Simulation summary

With HSE06 hybrid DFT, we obtain for interstitial Na in zinc-blende GeSi (F-43m) (ordered model, charge +1) an on-site force constant of Na (in any direction) of 7.7 eV/Å².
Calculations on sodium at the gallium position in alpha-gallium oxide (charge -2) with r2SCAN meta-GGA yield an on-site force constant of Na (softest direction) of 7.6 eV/Å², an on-site force constant of Na (intermediate direction) of 11.1 eV/Å² and an on-site force constant of Na (stiffest direction) of 11.1 eV/Å².
Calculations on sodium at the zinc position in indium gallium zinc oxide (R3m, no. 160) (ordered model, charge -1) with HSE06 hybrid DFT (remark: its small supercell probably lowers the symmetry) yield an on-site force constant of Na (softest direction) of 6.5 eV/Å², an on-site force constant of Na (intermediate direction) of 6.7 eV/Å² and an on-site force constant of Na (stiffest direction) of 7.8 eV/Å².
With DFT (PBEsol), we obtain for sodium at the indium position in zinc-blende indium phosphide (F-43m, no. 216) (charge -2) (remark: its small supercell probably lowers the symmetry) an on-site force constant of Na (softest direction) of 4.0 eV/Å², an on-site force constant of Na (intermediate direction) of 4.2 eV/Å² and an on-site force constant of Na (stiffest direction) of 4.3 eV/Å².